Simulation summary

Calculations on SrPd3Ga4 (space group P4/mmm) with DFT (r2SCAN) yield a distance between the nearest palladium and gallium atoms of 2.52 Å and a distance between the nearest strontium and palladium atoms of 3.36 Å.

With DFT (r2SCAN), we obtain for Hf2ZrNiPd3As4 (space group No. 6) a distance between the nearest nickel and arsenic atoms of 2.39 Å, a distance between the nearest palladium and arsenic atoms of 2.45 Å, a distance between the nearest hafnium and arsenic atoms of 2.62 Å and a distance between the nearest zirconium and arsenic atoms of 2.77 Å.

Calculations on MgCo2F6 (space group No. 146) with r2SCAN+U yield a distance between the nearest magnesium and fluorine atoms of 1.96 Å and a distance between the nearest cobalt and fluorine atoms of 2.01 Å.

Calculations on double perovskite NaLaFeWO6 with r2SCAN+U yield a distance between the nearest tungsten and oxygen atoms of 1.82 Å, a distance between the nearest iron and oxygen atoms of 2.03 Å, a distance between the nearest sodium and oxygen atoms of 2.39 Å and a distance between the nearest lanthanum and oxygen atoms of 2.41 Å.

Calculations on Cs6AgO2 (space group No. 12) with r2SCAN+rVV10 yield a distance between the nearest cesium and oxygen atoms of 2.67 Å and a distance between the nearest cesium and silver atoms of 3.71 Å.

Calculations on Sr2NiMoO6 (space group P21/c) with r2SCAN+U yield a distance between the nearest molybdenum and oxygen atoms of 1.91 Å, a distance between the nearest nickel and oxygen atoms of 2.05 Å and a distance between the nearest strontium and oxygen atoms of 2.55 Å.

Calculations on Rb3KIn2I6 (space group No. 12) with r2SCAN+rVV10 yield a distance between the nearest indium and iodine atoms of 3.50 Å, a distance between the nearest potassium and iodine atoms of 3.50 Å and a distance between the nearest rubidium and iodine atoms of 3.61 Å.

With DFT (r2SCAN), we obtain for Ti2VCu (space group No. 123) a distance between the nearest titanium and copper atoms of 2.67 Å and a distance between the nearest titanium and vanadium atoms of 2.72 Å.